When the (001) surface of monoclinic Co2Ir3Ru2 (C2/m) (d_slab = 15.6 Å) is calculated with DFT-PBEsol, the vacuum work function is 5.44 eV. When a film with its surfaces parallel to the (001) planes of IrSbAs (slab thickness of about 9 Å, indexed in the ordered cell, As atoms nearest the surface replaced with P) is calculated with HSE12 (remark: doubtful: this k-mesh is coarse for a metal), the vacuum work function is 4.76 eV. We ran DFT-PBEsol on the (100) surface of monoclinic CuIrBa (C2/m) (d_slab = 15.9 Å) and found that its vacuum work function is 2.60 eV. We ran HISS on the (11-20) surface of hexagonal GaMg3 (P-6m2) (d_slab = 6.4 Å) (remark: doubtful) and found that its vacuum work function is 3.55 eV. We ran r²SCAN+D3(BJ) on a two-dimensional (2D) nanosheet of tetragonal V3S2 (I4/mmm) (3-layer) and found that its vacuum work function is 4.36 eV. We ran DFT-HSE06 on the (311) surface of palladium (d_slab = 10.5 Å) and found that its vacuum work function is 4.98 eV. Experimentally, Pd (Fm-3m) has a work function of 5 eV (polycrystal, outgassed and annealed at high temperature in high vacuum). When the (001) surface of orthorhombic NiSrGe2 (Cmcm) (d_slab = 4.2 Å) is calculated with DFT (LDA), the vacuum work function is 3.12 eV. We ran WC on the (110) surface of tetragonal Zn4AuPt3 (P4/mmm) (d_slab = 6.0 Å) and found that its vacuum work function is 4.40 eV. When the (100) surface of tetragonal Pt7ZrSi2 (I4/mmm) (d_slab = 6.0 Å) is calculated with DFT-PBEsol, the vacuum work function is 5.11 eV. We ran r²SCAN+rVV10 on the (11-20) surface of Pd2Ga2Al (P-3m1) (8.4 Å film) and found that its vacuum work function is 4.81 eV. We ran DFT (LDA) on the (110) surface of tetragonal GaAu2Sb (I-42d) (d_slab = 6.4 Å) (remark: doubtful: the cell's symmetry or starting geometry may have kept it from a lower structure) and found that its vacuum work function is 4.76 eV. We ran DFT-PBEsol on the (001) surface of orthorhombic Sn2PdLa (Cmcm) (d_slab = 9.3 Å) and found that its vacuum work function is 4.04 eV.